Simulation summary

ordered Mg0.5Zn0.5O (space group P3m1), P3m1 order with 17% unlike pairs / MS2 (remark: doubtful: it includes the strain energy of another functional's geometry) / energy relative to the P3m1 order with 33% unlike pairs 2.949 meV/atom